Calculated properties

Within r²SCAN, Zr₄PtAl (I422) is found to have a states at the Fermi level per eV per atom of its element (Zr 4d) of 1.07, a states at the Fermi level per eV per atom of its element (Pt 5d) of 0.26 and a states at the Fermi level per eV per atom of its element (Al 3p) of 0.32. Cu₄Se₅S (Pmmn) was studied in r²SCAN, where its states at the Fermi level per eV per atom of its element (Cu 3d) equals 0.48, its states at the Fermi level per eV per atom of its element (Se 4p) equals 0.70 and its states at the Fermi level per eV per atom of its element (S 3p) equals 0.70. Within r²SCAN, Mn₂₂SiC₆ (Fm3̄m) is found to have a states at the Fermi level per eV per atom of its element (Mn 3d) of 0.81, a states at the Fermi level per eV per atom of its element (Si 3p) of 0.20 and a states at the Fermi level per eV per atom of its element (C 2p) of 0.12. FeRh₆Al₅ (Cmmm) was studied in r²SCAN, where its states at the Fermi level per eV per atom of its element (Fe 3d) equals 0.66, its states at the Fermi level per eV per atom of its element (Rh 4d) equals 0.27 and its states at the Fermi level per eV per atom of its element (Al 3p) equals 0.097. BaVO₃ (Pm3̄m) was studied in r2SCAN+U, where its states at the Fermi level per eV per atom of its element (Ba 5d) equals 0.029, its states at the Fermi level per eV per atom of its element (V 3d) equals 1.04 and its states at the Fermi level per eV per atom of its element (O 2p) equals 0.13. AgZn₇Al₄ (P3̄m1) was studied in r²SCAN, where its states at the Fermi level per eV per atom of its element (Ag 4d) equals 0.031, its states at the Fermi level per eV per atom of its element (Zn 3d) equals 0.008 and its states at the Fermi level per eV per atom of its element (Al 3p) equals 0.24. Po2Se3 (C2/m) was studied in r2SCAN+rVV10, where its states at the Fermi level per eV per atom of its element (Po 6p) equals 0.38 and its states at the Fermi level per eV per atom of its element (Se 4p) equals 0.21. Mg2Ni3Ge2 (R3m) was studied in r²SCAN, where its states at the Fermi level per eV per atom of its element (Ni 3d) equals 0.67, its states at the Fermi level per eV per atom of its element (Ge 4s) equals 0.070 and its states at the Fermi level per eV per atom of its element (Ge 4p) equals 0.48.